DFT results

the overall ALD reaction MoCl4(g) + 2 HCHO(g) → Mo(s) + 2 CO(g) + 4 HCl(g) was studied in ωB97M-V with measured sublimation enthalpies (remark: this method missed its lab check), where its change in enthalpy on reaction, ΔH, at 298 K equals -0.54 eV.
Within ωB97M(2) with measured sublimation enthalpies, the reaction Ir(CH2CHCH2)(CO)3(g) → Ir(s) + CH2CCH2(g) + 3 CO(g) + 1/2 H2(g) (remark: the same calculation in ωB97M-V missed its lab check) is found to have a change in enthalpy on reaction, ΔH, at 298 K of 3.22 eV.
the net deposition reaction TiI4 (g) + 2 SiH4 (g) -> TiSi2 (s) + 2 H2 (g) + 4 HI (g) was studied in ωB97M-V with measured sublimation enthalpies and rev-vdW-DF2's formation energy of the solid (remark: this method missed its lab check), where its change in enthalpy on reaction, ΔH, at 298 K equals 1.05 eV.
Within ωB97M(2) with measured sublimation enthalpies and rev-vdW-DF2's formation energy of the solid, the reaction 2 Ir(acac)(CO)2(g) + 11 AlH3(N(CH3)3)(g) → Ir2Al9(s) + 2 AlH2(acac)(g) + 11 N(CH3)3(g) + 4 CO(g) + 29/2 H2(g) (acac: acetylacetonate) (remark: the same calculation in ωB97M-V missed its lab check) is found to have a change in enthalpy on reaction, ΔH, at 298 K of -3.95 eV.
Within CCSD(T) with measured sublimation enthalpies and rev-vdW-DF2's formation energy of the solid, the reaction 2 TaBr5(g) + 13/3 [Al(CH3)2Cl]2(g) → Ta2Al(s) + 13/3 Al(CH3)Cl2(g) + 10/3 AlBr3(g) + 13 CH3(g) is found to have a change in enthalpy on reaction, ΔH, at 298 K of 24.25 eV.
Within ωB97M(2) with measured sublimation enthalpies, the reaction 1/2 [RhCl(CO)2]2(g) + 1/2 SiH4(g) → Rh(s) + 1/2 SiCl2(g) + 2 CO(g) + H2(g) (remark: the same calculation in ωB97M-V missed its lab check) is found to have a change in enthalpy on reaction, ΔH, at 298 K of 1.07 eV.
the reaction Nb(N(CH3)2)5(g) + 19/2 SiH2Cl2(g) → NbSi2(s) + 4 SiHCl3(g) + 7/2 SiCl2(g) + 5 HCN(g) + 10 H2(g) + 5 CH4(g) was studied in ωB97M-V with measured sublimation enthalpies and rev-vdW-DF2's formation energy of the solid (remark: this method missed its lab check), where its change in enthalpy on reaction, ΔH, at 298 K equals 7.26 eV.
Within ωB97M(2) with measured sublimation enthalpies and rev-vdW-DF2's formation energy of the solid, the reaction Sc(acac)3(g) + 6 Al(C2H5)3(g) → Al3Sc(s) + 3 Al(C2H5)2(acac)(g) + 12 C2H4(g) + 6 H2(g) (acac: acetylacetonate) (remark: the same calculation in ωB97M-V missed its lab check) is found to have a change in enthalpy on reaction, ΔH, at 298 K of 7.94 eV.